First-principles data

formula, symmetry, method, surface energy [J m-2]
PbSnTe2(10-14), No. 166, r²SCAN+rVV10, 0.34
BeFe14Th3(30-31), No. 189, r2SCAN, 1.93
NbS3-HP(10-2), -, r²SCAN+rVV10, 0.22
H3PtSr(211), No. 221, r2SCAN, 0.57
Co3Pd2V(013), No. 47, r2SCAN, 1.89
Al6FeGa2(21-30), No. 189, r2SCAN, 1.07
Ir3Mn2Zr(20-21), No. 164, r2SCAN, 2.10
NaPSr(10-11), No. 189, r2SCAN, 0.70